ZnO (zinc oxide), P_{O} defect, under the most favourable growth conditions for the dopant, Δμ_P = -0.73 eV and Δμ_O = -3.28 eV relative to the elemental phases; r2SCAN with HSE06 band edges (remark: an unsure finite-size correction; not checked against measurements); formation energy E_f of the defect with charge +4 for a Fermi level at the top of the valence band: -2.40 eV; formation energy E_f of the defect with charge +3 for a Fermi level at the top of the valence band: -1.08 eV